Calculations on fluorine as an impurity at the asymmetrical 52.2° (3 -4 0)//(2 -11 10) boundary (Σ = 75) in RuAl with the CsCl structure (lowest configuration found in the search, areal density 3.0 solute atoms/nm²) with DFT (PBEsol) (remark: not checked against measurements; the solute changed the boundary's structure) yield an avg. per-solute segregation energy (ref. ground-state site in bulk RuAl, negative = attractive) of -3.69 eV.